[HSE06 hybrid DFT] MgLiH₃ [R3̄]: calculated minimum direct band gap = 5.23 eV
[an optimally tuned hybrid (PBE-based)] Rb4Tl4CaO5 [C2/m]: tuned short-range exact-exchange mixing parameter = 21.7 %, position variance ⟨r²⟩ − ⟨r⟩² of the tuning Wannier function = 3.77 Å²